- Al2Sc in Fd-3m, free-standing 0.36 nm thick (110) film, 3 atomic layers, both faces Al-terminated: PBEsol on rescaled r2SCAN geometries maximum atomic magnetic moment 0.12 μ_B, lowest signed atom-resolved magnetic moment (positive along the largest moment) 0.00 μ_B, sum of local magnetic moments per 8-atom cell 0.24 μ_B
- adsorbate-free Si(100) with buckled Si-Si dimers in a p(2×2) arrangement, Cl atom (in Cl3Mo; bonded to Mo, and to Si of the surface; one of 2 alike) of reacted MoCl5 (split into Cl3Mo (on Si) and 2 × Cl (on Si)), coverage 0.85 per nm²: HSE06 ΔSCF on r2SCAN+rVV10 geometries (remark: its lab check passed, but had no case like this; other products may be lower) binding energy Eb of the chlorine 2p3/2 level with respect to the vacuum level of the surface without adsorbates (calibrated to one measured line) 203.98 eV